Computed values

extra Ti atom in organosilicate glass (SiCOH) with one methyl group to each Si, charge 0 e, most stable site in each amorphous cell, cell-averaged by r²SCAN (remark: this method missed its lab check; the glass is a bond-switching model) -> shortest interatomic distance from Ti 1.79 Å